{"formula": "Sc–Nb pair (neutral atoms, isolated)", "case": "lowest-energy spin-unrestricted solution found", "xc": "scalar-relativistic r²SCAN", "⟨S²⟩ at 1.2 Å": 1.01, "⟨S²⟩ at 1.3 Å": 1.01, "⟨S²⟩ at 1.4 Å": 1.01, "⟨S²⟩ at 1.5 Å": 1.01, "⟨S²⟩ at 1.6 Å": 1.01, "⟨S²⟩ at 1.8 Å": 1.01}
{"formula": "amorphous In-Ga-Zn oxide (In:Ga:Zn = 4:2:3)", "case": "Zn atom (bonded to 4 O at 1.92 to 2.03 Å), defect-free, quenched sample 2", "xc": "r²SCAN", "remark": "such values missed their lab check; a learned potential made the glass", "zinc-67 quadrupolar coupling C_Q [MHz]": 17.1, "quadrupole asymmetry parameter η": 0.86}
{"formula": "acid–base equilibrium [Fe(NO₃)(H₂O)₅]²⁺ ⇌ H⁺ + [Fe(NO₃)(OH)(H₂O)₄]⁺ in aqueous medium", "case": "ligand, in any protonation state: nitrate", "xc": "LC-ωPBE-D3(BJ)/SMD//B3LYP-D4 with no outer waters and a literature proton hydration energy", "remark": "the same calculation in ωB97M-V/SMD missed its lab check; the method's mean absolute error on like measurements is 4.1 log units; a structure keeps a stray imaginary mode", "acid ionization constant (pK_a) at 25 °C": -4.1}
{"formula": "BN", "sg": "F-43m, #216", "case": "H interstitial defect, neutral charge state, 1 unpaired electron, defect concentration 1 × 10²⁰ cm⁻³, T = 300 K, RTA", "xc": "HSE06 (partly with r²SCAN force constants) + T-matrix and Boltzmann transport", "remark": "the same calculation in r2SCAN missed its lab check; leaves out scattering by the defect's spin or reorientation; from a small supercell, whose images affect the defect strongly", "frequency at which the cumulative κL reaches 50% of its total [THz]": 7.5, "MFP at the 50% point of the phonon thermal conductivity accumulation function [nm]": 460}
{"formula": "bond scission of adsorbed CHCHCHCHCC that gives CCHCHCHCC* and H* on copper (111)", "xc": "rev-vdW-DF2", "remark": "this method missed its lab check", "intrinsic activation energy of the surface step, from the adsorbed reactant [eV]": 0.83}
{"formula": "underdense amorphous InGaZnO₄ of density 4.75 g/cm³", "case": "O atom (of those within 4 Å) whose 1s level changes most at an O vacancy holding one H (charge -1; with two electrons trapped on metals)", "xc": "r²SCAN", "remark": "such values missed their lab check; a learned potential made the glass; some sites may ionize in a larger cell; some sites aren't minima in HSE06; some sites include a lasting rearrangement of the glass; most sites are probably less stable than at charge +1", "mean magnitude of the ¹⁷O quadrupolar coupling constant C_Q over 24 sites [MHz]": 4.24, "smallest absolute ¹⁷O quadrupole coupling constant C_Q among 24 sites [MHz]": 2.03, "maximum magnitude of the ¹⁷O quadrupolar coupling constant C_Q over 24 sites [MHz]": 6.56, "¹⁷O NQCC (C_Q) magnitude scatter (1σ, N = 24 sites) [MHz]": 1.30, "3-site mean of the magnitude of C_Q = eQV_zz/h for O-17 bound to 1 Ga and 2 Zn [MHz]": 4.89, "3-site mean of the magnitude of C_Q = eQV_zz/h for O-17 bound to 2 In and 1 Zn [MHz]": 4.94}
{"formula": "C54 TiSi2(001) with a flat, clean surface", "case": "primitive surface cell, with a the shortest axis and c the longest", "xc": "r²SCAN + Boltzmann transport", "remark": "this method missed its lab check on pure metals; the bare face reconstructs in a wider cell", "diffuse scattering fraction 1 - p (0 for specular scattering)": 0.093, "resistivity size-effect coefficient per surface, Δρ × t, thick-film limit, average over current directions [μΩ cm nm]": 1.52, "(ρ − ρ_bulk)·d per surface of a thick film, current parallel to [100] [μΩ cm nm]": 1.04, "(ρ − ρ_bulk)·d per surface of a thick film, current parallel to [010] [μΩ cm nm]": 2.00, "pre-relaxation diffuseness 1 - p of electron scattering (0 if perfectly specular)": 0.080, "(ρ − ρ_bulk)·d per surface of a thick film in the fully diffuse limit [μΩ cm nm]": 16.43}
{"formula": "adsorbed CCHCHCHCHC on the silicon-terminated (210) surface of TiSi (indexed with b < c < a)", "xc": "RPBE//rev-vdW-DF2", "remark": "the same calculation in rev-vdW-DF2 missed its lab check", "formation energy with CH₄(g) and H₂(g) as reference states [eV]": 8.74}
{"formula": "OH-terminated amorphous SiO₂ (4.1 OH nm⁻²)", "case": "reaction O-[C5H13O2Si]* + Hf(NMe2)4 → O-Hf(NMe2)3* + [C5H13O2Si]NMe2 (Hf(NMe2)4 = tetrakis(dimethylamido)hafnium) at a full inhibitor layer of trimethoxy(propyl)silane (bound by Si(nPr)(OMe)3 + H* → SiC5H13O2* + CH4O; 2.8 per nm²), less one molecule per cell,, A = 1.45 nm², P = 10 Pa", "xc": "transition-state theory on optB88-vdW//r²SCAN+rVV10", "remark": "not checked against measurements; an unconfirmed saddle; one patch of a glass that a learned potential made; the slab has a lower form; with estimated vibrations", "log10 of the forward rate constant from the adsorbed state (s⁻¹) at 250 °C": -10.3}
{"formula": "the gas-phase dissociative ionization e⁻ + BCl3(SMe2) → BCl2(SMe2)⁺ + Cl + 2 e⁻", "xc": "CCSD(T)//ωB97X-D3(BJ)", "remark": "not checked against measurements", "thermochemical onset at 0 K [eV]": 10.31}
{"formula": "gaseous B(CH2Ph)Cl2", "case": "name: (benzyl)dichloroborane", "xc": "ωB97M-V//ωB97X-D3(BJ)", "IE_v [eV]": 8.90, "adiabatic ionization potential [eV]": 8.62}
{"formula": "the reaction SiF* + H* → HF* + Si* on Si-terminated IrSi(011) (axes b < a < c)", "xc": "r²SCAN+rVV10//rev-vdW-DF2", "remark": "the same calculation in rev-vdW-DF2 missed its lab check", "activation energy relative to the separately adsorbed reactants [eV]": 2.05}
{"formula": "pristine (-111) facet of m-HfO₂", "case": "surface Hf atom (bonded to 6 O and H; 0.8 Å below the adsorbate-free surface's top heavy atom; one of 2 alike) beside reacted trisilylamine (split into SiH3 (on O) and H6NSi2 (on Hf)), 0.76 nm⁻² coverage", "xc": "r²SCAN on r²SCAN+rVV10 geometries", "remark": "other products may be lower", "initial-state Bader charge of Hf (no core hole) [e]": 2.61, "Bader charge on Hf in the core-hole state, including the charge of the hole [e]": 2.74, "range of initial-state Hf 4f7/2 core-level shifts among like atoms (max − min) [eV]": 0.35}
{"formula": "H at an interstitial site in amorphous In-Ga-Zn oxide (In:Ga:Zn = 2:2:1 at. ratio)", "case": "32 sampled electron trap sites, EF at the CBM", "xc": "HSE", "remark": "a learned potential made the glass", "fraction of sites where charge state +1 has the lowest formation energy [%]": 100}
{"formula": "fcc Rh symmetric tilt Σ5 (210)/[001] GB with S solute", "case": "most stable site, solute coverage of 1 atom per 0.81 nm²", "xc": "r²SCAN", "nearest Rh neighbour distance from the S solute [Å]": 2.18, "Bader partial charge of the S impurity atom [e]": -0.28, "Voronoi volume VV of solute S [Å^3]": 11.4}
{"formula": "4H-SiC", "case": "complex formed by a C vacancy defect and a substitutional Cl impurity at the C site, both defects at cubic (k) sites of the C sublattice, net magnetic moment 0 μB at q = +3 and 1 μB at q = +2, not the lowest-energy form but a metastable one at q = +3", "xc": "r²SCAN + one-dimensional multiphonon theory with HSE06 coupling", "remark": "from an extrapolated curve; other routes probably dominate; such values missed their lab check badly, and real capture can be far faster", "direct multiphonon electron capture cross-section at 300 K, charge state +3 [cm²]": 2.2e-21}
{"formula": "monoclinic ZrO₂", "sg": "P2₁/c, #14", "case": "complex formed by a substitutional Ti impurity at the Zr site and a substitutional C impurity at the O site, C1-symmetric defect at the 3-fold O site, q = +2", "xc": "HSE06 at r²SCAN's lattice", "mean C–O distance (defect C to 2 O neighbours) [Å]": 1.453}
{"formula": "gas-phase dissociative electron attachment e⁻ + ZnMe(OMe) → ZnMe + OCH3⁻", "xc": "PBE0-D3(BJ)//ωB97X-D3(BJ)", "remark": "not checked against measurements", "thermochemical onset at 0 K [eV]": 2.12}
{"formula": "gas-phase reaction Cr(C6H6)(CO)3 → Cr(C6H6)(CO)2 + CO", "xc": "a collision-limit estimate on ωB97M(2)//PBE0-D3(BJ)", "remark": "not checked against measurements; a ground state's spin is unsure", "upper-bound log10 k(p→∞) at 200 °C, with k in s⁻¹": -9.2, "upper-bound log10 k(p→∞) at 300 °C, with k in s⁻¹": -4.2, "upper-bound log10 k(p→∞) at 400 °C, with k in s⁻¹": -0.8}
{"formula": "clean (0001) surface of ruthenium", "case": "W atom (in Cl3OW; bonded to O and 3 Cl, and to 2 Ru of the surface) of reacted WOCl4 (split into Cl3OW (on Ru) and Cl (on Ru)), 0.99 nm⁻² coverage", "xc": "r²SCAN+rVV10", "remark": "other products may be lower", "bond distance R(W–O) [Å]": 1.76, "W-Cl bond length (min) [Å]": 2.29, "length of the longest tungsten–chlorine bond [Å]": 2.68, "shortest W–Ru bond length to the surface [Å]": 2.44, "W-Ru bond length to surface (max) [Å]": 2.79, "height along the surface normal, measured from the adsorbate-free slab's topmost heavy atom [Å]": 2.1}
{"formula": "gas-phase monomerization of [AlF₃]2", "xc": "r²SCAN-D4//ωB97X-D3(BJ)", "remark": "not checked against measurements", "bond dissociation energy at 0 K [eV]": 2.17}
{"formula": "Cs–Hf pair (neutral atoms, isolated)", "case": "pair potential normalized to the Coulomb repulsion of the bare nuclei, lowest electronic state obtained", "xc": "scalar-relativistic r²SCAN", "remark": "not checked against measurements", "screening function Φ(R = 0.4 Å)": 0.0593, "screening function Φ(R = 0.45 Å)": 0.0460, "screening function Φ(R = 0.5 Å)": 0.0364, "screening function Φ(R = 0.6 Å)": 0.0239, "screening function Φ(R = 0.7 Å)": 0.0159, "screening function Φ(R = 0.8 Å)": 0.0108}
{"formula": "elementary step cyclo[CH(SiI)CHCHCHCH]* → c-C5H5* + SiI* on the nickel-terminated δ-Ni₂Si(100) surface (cell with b < a < c)", "xc": "optB88-vdW//rev-vdW-DF2", "remark": "the same calculation in rev-vdW-DF2 missed its lab check", "intrinsic activation energy of the surface step, from the adsorbed reactant [eV]": 0.61}
{"formula": "B-Ta₂O₅", "case": "substitutional B impurity at the Ta site", "xc": "r²SCAN with HSE06 band edges", "remark": "a charge may not be stable; the carriers may be the host's own; the host's gap is unsure; the carriers probably lie mostly on the host's atoms", "(4+/3+) charge transition level above the VBM [eV]": 0.20, "(4+/3+) charge transition level below the CBM [eV]": 4.54}
{"formula": "substitutional F on the O site in amorphous Ga-Zn-O (Ga:Zn = 1:5)", "case": "threefold O site in the pristine host, with Ga at 1.81 Å and Zn at 1.86 and 1.92 Å", "xc": "HSE06 (relaxed in HSE06)", "remark": "a learned potential made the glass; not checked against measurements; one site in one model", "O-vacancy filling reaction energy vs. ½F₂ (q_empty = 0, q_filled = +1, EF at CBM, favorable below zero) [eV]": -4.04, "O-vacancy filling reaction energy vs. ½F₂ (q_empty = +2, q_filled = +1, EF at CBM, favorable below zero) [eV]": -4.14}
{"formula": "hexagonal Laves phase LaOs₂", "case": "DFT-r2SCAN optimised crystal structure", "xc": "LAK + Boltzmann transport with a constant mean free path", "remark": "the same calculation in r2SCAN missed its lab check; a component's sign depends on the scattering that is assumed", "ordinary RH at 295 K (H ∥ a, low-field limit, negative if electron-like) [×10⁻¹⁰ m³/C]": 0.131, "normal Hall coefficient at 295 K in a weak magnetic field parallel to c (negative for n-type conduction) [×10⁻¹⁰ m³/C]": -1.36, "orientation-averaged normal Hall coefficient at 295 K (low field, negative for n-type conduction) [×10⁻¹⁰ m³/C]": -0.367}
{"formula": "C₂H₅ + I⁺ dissociation channel of isolated C₂H₅I⁺", "case": "parent molecule: iodoethane", "xc": "ωB97M-V//ωB97X-D3(BJ)", "remark": "not checked against measurements", "dissociation energy D_0 [eV]": 3.48}
{"formula": "non-crystalline Al₂O₃ layer over a non-crystalline InGa₃Zn₂O₈ underlayer", "case": "O atom (bonded to 3 Al at 1.79 to 1.86 Å; 1.2 Å into the amorphous Al2O3 from the interface) in a stack", "xc": "HSE", "remark": "one small model of the interface", "ground-state IAO charge of O [e]": -0.91}
{"formula": "methyl-terminated OSG (SiCOH) with Me/Si = 1.0 (Si₂₂C₂₂O₃₃H₆₆ cell)", "case": "one Xe atom", "xc": "transition-state theory on r²SCAN+rVV10", "remark": "not checked against measurements; the glass is a bond-switching model; uncertain by an order of magnitude or more; a real film may be far more permeable; in some cells what the saddle joins is unconfirmed, or the barrier is only a lower bound for its path, or one of the path's saddles is unconfirmed, so the barrier may be too low, or a lower path may be missing, or the top is approximate, as no saddle converged", "log10 permeability in mol/(m s Pa) at 25 °C (dilute-gas limit, median of 5 cells)": -21.7, "log10 permeability in mol/(m s Pa) at 200 °C (dilute-gas limit, median of 5 cells)": -18.9, "log10 permeability in mol/(m s Pa) at 400 °C (dilute-gas limit, median of 5 cells)": -17.4}
{"formula": "CsCl-type NiAl(110) / 6 atomic planes of Ta-terminated anti-CdI2-type Ta2N(0001) / CsCl-type NiAl(110) junction", "case": "layers named in order from the bottom, domain matching 8:11:8 in surface cells, strain within 3.2%, close-packed rows offset in azimuth by 8° then 8° relative to the preceding layer", "xc": "r²SCAN", "remark": "this method missed its lab check; an idealized interface", "adhesive work between Ta₂N and the NiAl above it [J m⁻²]": 3.95}
{"formula": "gas-phase reaction SeHF → Se + HF", "xc": "CCSD(T)//PBE0-D3(BJ)", "remark": "not checked against measurements; the products need a change of spin", "enthalpy of activation at 298 K (one step) [kJ/mol]": 198.6}
{"formula": "Si(110), with one H on each top Si atom", "case": "band of the Si-H stretch of SiH bonded to three Si (4 modes per cell) at the reacting site after the step Si-H* + MoO2Cl2 → Si-MoO2Cl* + HCl, 1.3 nm² cell", "xc": "r²SCAN+rVV10", "remark": "the product may have lower forms", "harmonic wavenumber of the lowest mode in the band [1/cm]": 2166, "harmonic wavenumber of the highest mode in the band [1/cm]": 2186, "harmonic wavenumber for polarization perpendicular to the surface [1/cm]": 2176, "harmonic wavenumber for an electric field parallel to the surface [1/cm]": 2169}